trigonal Cs2CeBr6 (P-3m1, no. 164), with the lattice vectors of Cs2CeCl6 | DD-r2SCANH | calculated VBM–CBM gap 3.6 eV
Ru2CuAl6 (Immm) | DFT-LDA | calculated VBM–CBM gap 0.0 eV
tetragonal MgB2O4 (I4/m, no. 87) | B3LYP | calculated VBM–CBM gap 6.6 eV
orthorhombic HfO2 (Pca21, no. 29), [010], [001] shear strain component = +3.38% | hybrid DFT (HSE06) | calculated VBM–CBM gap 6.1 eV; vs experiment: unstrained HfO2 (amorphous): band gap = 5.7 eV (electron energy loss spectroscopy)
monoclinic Be2F3I (Cm, no. 8), +1.5% [010] uniaxial strain | DFT-LDA | calculated VBM–CBM gap 5.0 eV
monoclinic ReAu3Cu (C2/c, no. 15), -1% (100) biaxial strain | hybrid DFT (HSE06) | calculated VBM–CBM gap 0.0 eV
monoclinic Ca4H6BrCl (C2/m, no. 12), -3% [010] uniaxial strain | hybrid DFT (HSE06) | calculated VBM–CBM gap 2.6 eV
rhombohedral Cr3Fe3Ge2 (R32, no. 155) | DFT (PBEsol) | calculated VBM–CBM gap 0.0 eV